Simulation summary

[PBEsol] Si: the Si(001) surface with 4 N and 2 H added, structure 331fc8: ΔE vs. initial structure = -4.59 eV
[PBEsol] HfO2: monoclinic HfO2 with 1 C and 2 N added, and 2 O removed, structure 61decd: ΔE vs. initial structure = -4.00 eV